When a defect pair of Al-site Y and Al-site Si in 2H-AlN (charge +1, atom: Y with 5 N at 2.15 to 2.88 Å, part of the defect) is calculated with HSE06 ΔSCF on r²SCAN geometries (remark: such values missed their lab check, which had only other elements), the Y 3d core-level binding energy shift relative to substitutional Y on the Al site in charge state 0 is 0.60 eV.

We ran r²SCAN ΔSCF on a defect pair of La-site Y and O-site N in hexagonal La2O3 (charge -1, on the O site with 6 La at 2.73 Å, atom: Y with 6 O at 2.24 to 2.83 Å and 1 N at 2.60 Å, part of the defect) (remark: such values missed their lab check, which had only other elements) and found that its Y 3d core-level binding energy shift relative to substitutional Y on the La site in charge state 0 is -0.35 eV, its initial-state contribution to the Y 3d core-level shift relative to substitutional Y on the La site in charge state 0 is -0.21 eV and its final-state contribution to the Y 3d core-level shift relative to Y on the La site in charge state 0 is -0.14 eV.

We ran PBEsol ΔSCF on r²SCAN geometries on a defect pair of Al-site Y and O-site Cl in α-Al2O3 (charge +1, atom: Y with 9 O at 2.02 to 3.00 Å and 1 Cl at 2.54 Å, part of the defect) (remark: such values missed their lab check, which had only other elements) and found that its Y 3d core-level binding energy shift relative to substitutional Y on the Al site in charge state 0 is 0.58 eV.